quartz-type germanium dioxide, Mg_{Ge}, charge +1, spin 3/2, about C2 symmetry, nucleus: Ge with 4 O at 1.73 to 1.75 Å, 4.03 Å from the atom with the most spin, mean of 2 alike by PBEsol on HSE06 geometries (remark: a lower, rearranged state exists; the ground state is unsure; the isotropic part lacks core polarization) → a_iso(⁷³Ge) 4.47 MHz, ⁷³Ge dipolar hyperfine constant T (A∥ = a_iso + 2T) 0.01 MHz
diamond-cubic germanium in #227, (Si_{Ge} + S_{Ge}) complex, at the measured lattice, charge +1, spin 1/2, about Cs symmetry, nucleus: Ge with 4 Ge at 2.44 to 2.45 Å, 3.92 Å from the atom with the most spin, mean of 2 alike by DD-PBE0 on HSE06 geometries (remark: the isotropic part lacks core polarization) → a_iso(⁷³Ge) -16.7 MHz, ⁷³Ge dipolar hyperfine constant T (A∥ = a_iso + 2T) -1.26 MHz
2H-aluminum nitride, (Ge_{Al} + C_{N}) complex, charge +1, spin 1/2, about Cs symmetry, nucleus: Ge with 3 N at 1.88 to 1.89 Å and 1 C at 1.89 Å, part of the defect, 1.89 Å from the atom with the most spin by r²SCAN on HSE06 geometries (remark: the isotropic part lacks core polarization) → a_iso(⁷³Ge) 14.4 MHz, ⁷³Ge dipolar hyperfine constant T (A∥ = a_iso + 2T) 0.42 MHz